Calculated properties

According to DFT-r2SCAN, Pt$_{2}$O$_{3}$F$_{2}$ in C2/c has a ρ of 10.23 g/cm3, a signed distance to the hull of all other phases (positive above) of 91 meV/atom and a cohesive energy E$_{c}$ of 3.92 eV per atom.